DFT results

- P at the Σ9 symmetric tilt GB in bcc Mo with boundary plane (221) and tilt axis [1-10], segregant areal density 1.12 nm^-2: PBEsol (remark: the same calculation in r2SCAN missed its lab check) impurity segregation energy at its preferred segregation site, relative to its preferred site in bulk molybdenum (negative if bound) -2.01 eV